DFT results

crystal  theory  shortest distance to an Ag atom at the most stable adsorption site [Å]  adatom z coordinate at its ground-state site, with the clean surface's topmost atom at z = 0 [Å]  net Bader charge at the lowest-energy adsorption site [e]  magnitude of the adatom's Hirshfeld magnetic moment (spin only) at the lowest-energy site [Bohr magnetons]  energy in the hcp hollow less that in the fcc hollow [eV]
isolated Si adatom on Ag(111)  r2SCAN+rVV10  2.46  1.75  0.30  0.00  0.060